crystal & case & theory & remark & log10 of the uptake rate on W(110) over that on HfO2 (250 °C) & log10 of the uptake rate on W(110) over that on HfO2 (400 °C) & log10 of the uptake rate on W(110) over that on HfO2 (550 °C) \\
\hline
clean W(110) vs. amorphous HfO2 with 6.7 OH/nm² & initial uptake of MoO2Cl2 with no inhibitor, precursor at 10 Pa & transition-state theory on rev-vdW-DF2//r²SCAN+rVV10 (no better than guessing on published processes) & this method missed its lab check on sticking probabilities; first steps on ideal surfaces, not a film's selectivity; one patch of a glass that a learned potential made; this approach missed its lab check on selectivity; uptake on W(110) may be too high & 0.0 & 0.1 & 0.4 \\